Calculated properties

Compound & Space group & Case & measured & Theory & Remark & Result \\
\hline
Co$_8$Rh$_5$Ir$_3$ & P3m1, #156 & Co-site Fe (site 8 of 8), x_Fe = 12.5% & - & hybrid DFT (HSE06) & doubtful: the cell isn't fully relaxed & density of states within about 0.4 eV of the Fermi energy 0.502 states/eV per atom; electron spin polarization in an energy window around E$_F$ -21.73 %; net spin magnetic moment per cell 23.38 Bohr magnetons; maximum site-projected spin moment 3.403 Bohr magnetons \\
SnGe6Se3Te4 & Cm & Al substituting for Sn, 1 in 4 & - & SevenNet-l3i5 (machine-learned potential) & - & energy of substitution -0.1 eV \\
AlInPt$_4$Y$_2$ & P-3m1, #164 & - & - & DFT (PBEsol) & without LO-TO splitting & ω$_{max}$(Γ) 263 cm-1 \\
Zn$_2$CoTi$_3$ & P4/mmm, #123 & - & - & DFT (r2SCAN) & - & density of states within about 0.2 eV of the Fermi energy 0.714 states/eV per atom \\
Y2MnS4 & Fd-3m & - & - & hybrid DFT (HSE06) & - & maximum site-projected spin moment 4.465 Bohr magnetons \\
Mg$_4$CaBa$_5$ & P4/mmm, #123 & Mg-site Ag (site 2 of 2), substituted fraction x = 1/16 & - & DFT (r2SCAN) & - & cell length a 4.325 Å; lattice parameter c 23.54 Å; mean distance between the dopant and its 8 nearest neighbours 3.643 Å; relative change in mean atomic volume -0.958 % \\
cubic pyrochlore calcium pyrotantalate & - & O-site Ge (next to 4 Ca), substituted fraction x = 1/28 & - & SevenNet-0 (machine-learned potential) & - & energy of substitution 8.6 eV \\
Cd2Hg3STe4 & Cm & (010) surface, 6.8 Å film & - & DFT (PBEsol) & - & VBM depth below vacuum 5.1 eV \\
manganese aluminum & Pm-3m, #221 & Mn-site Ir, substituted fraction x = 1/16 & - & PBEsol+DMFT & - & maximum PM-phase persistent d-shell moment 2.093 Bohr magnetons; largest instantaneous d-shell moment m$_{inst}$ 2.639 Bohr magnetons \\
Ca2Sr6NiPd & Amm2 & - & - & DFT (r2SCAN) & - & computed band gap 0.0 eV \\
Y2CuTe & Cmcm & (100) surface, 8.1 Å film & - & hybrid DFT (HSE06) & - & density of states within about 0.2 eV of the Fermi energy 0.725 states/eV per atom \\
inverse Heusler CoMn$_2$Ge & F-43m, #216 & - & - & DFT (r2SCAN) & - & density of states within about 0.4 eV of the Fermi energy 0.568 states/eV per atom; electron spin polarization in an energy window around E$_F$ -35.00 %; maximum site-projected spin moment 3.853 Bohr magnetons \\
SnGe$_2$Si$_3$N$_8$ & Imm2, #44 & neutral N vacancy defect (next to 2 Ge and 2 Si), 28-atom cell, μ$_i$ = μ$_i$(pure element) & - & r²SCAN+rVV10 & doubtful: it includes the strain energy of another functional's geometry & formation enthalpy 4.4 eV \\
TiNb3C2N2 & I4/mmm & - & - & DFT (r2SCAN) & - & heat of formation -1.1 eV atom⁻¹ \\
AgAu & P-3m1, #164 & - & - & DFT (r2SCAN) & - & volume per atom 17 A^3/atom \\
Pt & Fm-3m & - & a = 3.923 Å (fcc, 298 K, X-ray diffraction), density = 21.45 g/cm³ (native platinum) & DFT (r2SCAN) & - & cell length a 3.940 Å; ρ$_{calc}$ 21.18 g/cm^3; nearest-neighbor distance averaged over all atoms 2.786 Å; closest atom–atom distance 2.786 Å \\